DFT (LDA) run on VCr8 intermetallic in I4/mmm, (110) surface plane, 12.0 Å slab finished: E_vac − E_F = 4.46 eV
HSEsol run on CrGeO4 in I41md, (110) surface plane, 8.8 Å slab finished: maximum local spin moment = 1.947 μ_B
DFT-PBEsol run on In5Cl3I2 in C2/m, (010) surface, 4.8 Å film finished: ionization potential (IP) = 5.09 eV
SevenNet-0 (machine-learned potential) run on Sr4Mg3 intermetallic in I4/mmm finished: Hill-averaged shear modulus G_H = 7.89 GPa, Young's modulus (Voigt–Reuss–Hill average) = 20.24 GPa, single-crystal elastic constant C11 = 23.76 GPa, single-crystal elastic constant C12 = 9.93 GPa, single-crystal elastic constant C13 = 11.20 GPa, single-crystal elastic constant C33 = 27.76 GPa
DFT (r2SCAN) run on Sr4Hf3TiO12 (strontium hafnium titanium oxide) in P-1, F(O) center (site 5 of 6), 1 out of 24 (remark: doubtful: it includes the strain energy of another functional's geometry) finished: energy of substitution = 0.53 eV
DFT (r2SCAN) run on V2Pd5 intermetallic in C2/c, (100) surface plane, 12.1 Å slab finished: surface energy σ = 1.77 J m⁻²
DFT (r2SCAN) run on AgRh3Ni5 in Fmm2 finished: mass density = 10.41 g/cc, mean distance to the closest neighbouring atom = 2.518 Å, cell length a = 3.640 Å, unit-cell edge length b = 11.18 Å, unit cell dimension c = 11.13 Å, average distance between Ni and its 12 nearest neighbours = 2.603 Å
hybrid DFT (HSE06) run on RbNaS (rubidium sodium sulfide) in P4/nmm, Pb(Na) center, 1 out of 8 finished: calculated widest band gap in the vicinity of the Fermi level = 2.270 eV, calculated energy gap between occupied and unoccupied states = 0.000 eV, net μ_spin per cell = 1 μ_B, maximum local spin moment = 0.221 μ_B
SG4 run on AuSn5Sb4 (gold tin antimonide) in I4/mmm, (100) surface plane, 4.2 Å slab (remark: doubtful: it includes the strain energy of another functional's geometry) finished: surface energy σ = 0.42 J m⁻²
r²SCAN+SOC run on ThSi2-type YSi2 in I41/amd, (110) surface plane, 13.8 Å slab finished: surface energy σ = 0.76 J m⁻²
hybrid DFT (HSE06) run on K2CO3 in P21/c, neutral C vacancy, 24-atom cell finished: calculated widest band gap in the vicinity of the Fermi level = 4.195 eV, calculated energy gap between occupied and unoccupied states = 4.195 eV
DFT (r2SCAN) run on Ir3Co5 intermetallic in I4/mmm, Ir(Co)^0 center (next to 6 Co and 6 Ir), cell size N_atoms = 32 finished: avg. 1NN radial relaxation around the defect (+ outward, − inward) = 0.030 Å, maximum host-atom displacement = 0.047 Å
DFT-PBEsol run on LaCoGe3 (lanthanum cobalt germanide) in I4mm, Ga(Ge) center (5-fold site), 1 out of 15 finished: energy of substitution = 0.12 eV
MACE-MPA-0 (machine-learned potential) run on GaTaO4 (gallium tantalum oxide) in Pbcn, (010) surface plane, 11.6 Å slab finished: surface energy σ = 0.90 J m⁻²
hybrid DFT (HSE06) run on SnTe2 (tin telluride) in P-3m1, Te(i)^0 center, cell size N_atoms = 27 (remark: doubtful: the cell, or its vacuum, may be too small for this result) finished: electronic DOS in a window of about ±0.4 eV centered on the Fermi energy = 0.429 states/eV per atom
DFT (r2SCAN) run on CrMn2Si (chromium manganese silicide) in P4/mmm, Mn(Cr)^0 center, cell size N_atoms = 32 (remark: doubtful) finished: electronic DOS in a window of about ±0.4 eV centered on the Fermi energy = 0.624 states/eV per atom, near-E_F spin polarization = 55.99 %, net μ_spin per cell = 1.712 μ_B, maximum local spin moment = 2.709 μ_B
DFT (r2SCAN) run on Y3PdZn3Si2 (yttrium palladium zinc silicide) in P-62m, (10-10) surface plane, 5.9 Å slab finished: surface energy σ = 1.52 J m⁻²
hybrid DFT (HSE06) run on Sr2Sc2Bi2S in I4/mmm, (100) surface, 12.2 Å film finished: electronic DOS in a window of about ±0.2 eV centered on the Fermi energy = 0.581 states/eV per atom
hybrid DFT (HSE06) run on V8Sn in I4/mmm finished: calculated energy band gap = 0.00 eV
DFT (r2SCAN) run on AuIn3SnSb in Pmm2, Ga substituting for Sn, 1 in 4 finished: electronic DOS in a window of about ±0.4 eV centered on the Fermi energy = 0.423 states/eV per atom
DFT (r2SCAN) run on SrPd3P in C2/m, neutral Pd-on-Sr antisite, 30-atom cell finished: electronic DOS in a window of about ±0.4 eV centered on the Fermi energy = 0.478 states/eV per atom
DFT (r2SCAN) run on H2Cu3O2F4 in P21/c, Cl substituting for O, 1 in 8 (remark: not the ground state; doubtful) finished: net μ_spin per cell = 11 μ_B
DFT-PBEsol run on NbWPd2Si2 (niobium tungsten palladium silicide) in P21/m, (010) surface plane, 7.4 Å slab finished: E_vac − E_F = 4.63 eV
PBEsol+DMFT run on NiSb2 (nickel antimonide) in Pa-3 finished: largest long-lived d-shell local moment in the paramagnetic state = 0.021 μ_B, maximum equal-time d-shell moment = 0.990 μ_B, effective mass enhancement = 1.082
DFT (r2SCAN) run on Ca2BiF (calcium bismuth fluoride) in P21/c, (001) surface plane, 6.9 Å slab finished: surface energy σ = 0.44 J m⁻²
DFT-PBEsol run on Zr2Rh25 intermetallic in R-3m, dopants far apart finished: electronic DOS in a window of about ±0.4 eV centered on the Fermi energy = 1.268 states/eV per atom, pair interaction energy E_int (negative values indicate attraction) = 0.111 eV
BLYP run on CdZn2SSe2 in I-4m2, (100) surface, 10.0 Å film (remark: doubtful: it includes the strain energy of another functional's geometry) finished: surface energy σ = 0.20 J m⁻²
DFT (r2SCAN) run on YbRu2Si2 (ytterbium ruthenium silicide) in I4/mmm (remark: doubtful) finished: cell length a = 4.163 Å, unit cell dimension c = 9.539 Å
DFT (r2SCAN) run on SnCu2SSe2 in Cmc21 finished: V/N = 22.2 A^3/atom
DFT-PBEsol run on Tl2ZnSnS4 (thallium zinc tin sulfide) in C2 finished: hole effective mass (harmonic mean over directions) = 0.655 m0
MS-B86bl run on CsVN2 (cesium vanadium nitride) in Fd-3m, Zr(V) center, 1 out of 8 (remark: doubtful) finished: net μ_spin per cell = 0.182 μ_B, maximum local spin moment = 0.013 μ_B
DFT (r2SCAN) run on orthorhombic antiperovskite Ba3GeO, (001) surface plane, 3.7 Å slab finished: ionization potential (IP) = 2.12 eV